According to transition-state theory on r2SCAN+rVV10, the reaction [C6H5FN]* + Ru(tmm)(CO)3 → [C6H5FN]Ru(tmm)(CO)2* + CO (Ru(tmm)(CO)3 = tricarbonyl(trimethylenemethane)ruthenium) at a full inhibitor layer of FC6H4NH2 (bound by FC6H4NH2 → C6H5NF* + ½ H2; 2.5 per nm²) on pristine Ru(0001) (at a gas pressure of 10 Pa, in a 1.57 nm² simulation cell) (remark: not checked against measurements; an unconfirmed saddle; with estimated vibrations) has a log10(ν / s⁻¹) of the reaction out of the adsorbed state at 250 °C of 12.5 and a log10 k_fwd (k_fwd in s⁻¹, adsorbed reactant) at 250 °C of -2.1. According to transition-state theory on r2SCAN+rVV10, the reaction O-H* + HfCp(NMe2)3 → O-Hf(C5H5)(NMe2)2* + HNMe2 (HfCp(NMe2)3 = (cyclopentadienyl)tris(dimethylamido)hafnium) at a full inhibitor layer of octylphosphonic acid (bound by OctPO3H2 + OH* → PC8H17O3* + H* + H2O; 5.0 per nm²), less one molecule per cell, on amorphous HfO₂ surface with an OH density of 6.7 nm⁻² (at a gas pressure of 10 Pa, in a 1.19 nm² simulation cell) (remark: not checked against measurements; from a constrained structure, not a true saddle; one patch of a glass that a learned potential made; the reference layer relaxed to a lower form; with estimated vibrations) has a log10(ν / s⁻¹) of the reaction out of the adsorbed state at 250 °C of 8.1 and a log10 k_fwd (k_fwd in s⁻¹, adsorbed reactant) at 250 °C of -63.5. At the transition-state theory on r2SCAN+rVV10 level, the reaction MoCl5 → MoCl4* + Cl* at a full inhibitor layer of phenol (bound by phenol → C6H5O* + ½ H2; 2.7 per nm²), less one molecule per cell, on pristine W(110) (at a gas pressure of 10 Pa, in a 1.48 nm² simulation cell) (remark: not checked against measurements; with estimated vibrations) shows a log10(ν / s⁻¹) of the reaction out of the adsorbed state at 400 °C of 13.2 and a log10 k_fwd (k_fwd in s⁻¹, adsorbed reactant) at 400 °C of 11.8. At the transition-state theory on r2SCAN+rVV10 level, the reaction [C4H7O2]* + Ru(tmm)(CO)3 → [C4H7O2]Ru(tmm)(CO)2* + CO (Ru(tmm)(CO)3 = tricarbonyl(trimethylenemethane)ruthenium) at a full inhibitor layer of butanoic acid (bound by nPrCOOH → C4H7O2* + ½ H2; 5.6 per nm²), less one molecule per cell, on bare (100) face of TiN (at a gas pressure of 10 Pa, in a 1.78 nm² simulation cell) (remark: not checked against measurements; from a constrained structure, not a true saddle; its electronic state is in doubt; with estimated vibrations) shows a log10(ν / s⁻¹) of the reaction out of the adsorbed state at 250 °C of 11.3 and a log10 k_fwd (k_fwd in s⁻¹, adsorbed reactant) at 250 °C of -30.9.